First-principles data

the Σ41 (443)[1-10] symmetric tilt grain boundary in fcc Cu was studied in PBEsol + Landauer transport (remark: the same calculation in r2SCAN missed its lab check; a lower structure may exist; may depend on the cell's size; the boundary changed form in its last relaxation), where its Sharvin-corrected specific resistance equals 0.140 fΩ m², its electron reflection coefficient R (mean) equals 13.5 % and its Landauer conductance per unit cross-sectional area equals 0.9655 ×10¹⁵ S/m². CHCHC* → CHC* + CH* on TiSi(210) (Si-term., b < c < a) was studied in r2SCAN+rVV10//rev-vdW-DF2 (remark: not checked against measurements), where its reaction energy E_rxn, non-interacting separate adsorbates equals 0.58 eV. Within HSE06 on r2SCAN geometries, a Ga atom (bonded to 5 O; 3.52 Å from the defect) at interstitial H (charge +1; as a hydroxyl; nearest metals Ga at 2.4 Å, In at 2.4 Å, Zn at 2.5 Å, Ga at 2.6 Å and Ga at 2.9 Å) in amorphous phase of In-Ga-Zn-O with 2:3:1 cation stoichiometry (remark: such values missed their lab check; a learned potential made the glass; the sign means little, as η is near 1) is found to have a ⁷¹Ga NMR quadrupolar coupling parameter C_Q of -8.6 MHz. An O atom (bonded to 2 Ga and 2 Zn; 2.93 Å from the defect) at interstitial H (charge -1; as a hydroxyl; nearest metals Ga at 2.3 Å, Zn at 2.5 Å, Ga at 2.6 Å, In at 2.8 Å and In at 2.8 Å) in amorphous phase of In-Ga-Zn-O with 3:2:1 cation stoichiometry was studied in LAK on r2SCAN geometries (remark: such values missed their lab check; a learned potential made the glass; metals trap two of the electrons, and in HSE06 such forms are almost never as stable as charge +1; includes a lasting rearrangement of the glass), where its ¹⁷O quadrupolar coupling constant C_Q equals 2.58 MHz. Within r2SCAN+rVV10, 2,2,6,6-tetramethyl-3,5-heptanedione (enol) adsorbed on Si(100)-(2×1), with one OH and one H on each dimer, and every OH on the same side of the row (intact molecule, surface coverage 0.42 nm^-2) is found to have an adsorbate net charge from Bader analysis of 0.02 e and a shift in the local vacuum level above the surface upon adsorption of -0.31 eV. Within GGA-PBEsol, h-BN-like ZnO with 8.33% Cd substitution on the cation sublattice, layers constrained to be planar (cell and ions relaxed to zero stress, single Zn₄₄Cd₄O₄₈ SQS cell) (remark: not checked against measurements) is found to have an a of 3.443 Å and a c-axis lattice parameter of 4.521 Å. Within harmonic transition-state theory on optB88-vdW//rev-vdW-DF2, *SiF₃N(CH₃)₂ → *SiF₂N(CH₃)₂ + *F on the Co/Si-terminated CoSi(100) facet (remark: the same calculation in rev-vdW-DF2 missed its lab check on barriers) is found to have a base-10 logarithm of the forward reaction rate constant in s⁻¹ at 200 °C of 3.9, a base-10 logarithm of the forward reaction rate constant in s⁻¹ at 300 °C of 5.3, a base-10 logarithm of the forward reaction rate constant in s⁻¹ at 400 °C of 6.3, a log10 of the reverse reaction rate per site in s⁻¹ at unit coverages and 300 °C of -0.8 and a base-10 logarithm of the reactive sticking coefficient at 300 °C of -4.8. Me2S2 adsorbed on hydroxylated α-Al2O3(0001), with 15.3 bridging OH per nm² (intact molecule, surface coverage 0.73 nm^-2) was studied in r2SCAN+rVV10, where its adsorbate net charge from Bader analysis equals 0.02 e and its shift in the local vacuum level above the surface upon adsorption equals 0.22 eV. An In atom (bonded to 6 O at 2.10 to 2.37 Å) in amorphous In-Ga-Zn oxide (In:Ga:Zn = 2:1:1) (defect-free, quenched sample 5) was studied in r2SCAN meta-GGA (remark: such values missed their lab check, which had only other elements; a learned potential made the glass), where its ¹¹⁵In nuclear quadrupole coupling constant (C_Q) equals -225 MHz and its asymmetry parameter η of the electric field gradient tensor equals 0.63. gaseous GaMe2(NHtBu) was studied in PBE0-D3(BJ), where its dipole moment equals 0.24 D, its highest occupied molecular orbital eigenvalue, ε_HOMO equals -6.42 eV, its calculated HOMO/LUMO gap, ΔEH-L equals 6.04 eV, its zero-point correction equals 551.2 kJ mol⁻¹, its S°_298 equals 462 J/(mol K) and its wavenumber of the strongest IR-active mode in the harmonic approximation equals 1273 1/cm. One N2 molecule in amorphous SiOCN with 11 at.% H (Si₄₀O₄₀N₁₈C₁₀H₁₄ model) (lowest-energy site in one cell, centered 3.18 Å from the nearest atom of the pristine glass, shortest contact N–H 2.84 Å) was studied in r2SCAN on r2SCAN+rVV10 geometries (remark: not checked against measurements; the glass is a bond-switching model; for the intact gas, which may also react with the glass), where its ΔE_sol (free gas → dissolved state, negative if exothermic) equals -0.11 eV. F_O in amorphous Ga-Zn oxide (Ga:Zn = 1:5) (site-averaged) was studied in r2SCAN meta-GGA (remark: a learned potential made the glass; not checked against measurements; some of its traps are shallow in r2SCAN, and may ionise in a larger cell), where its transition level (+/−) below Ec equals -0.59 eV.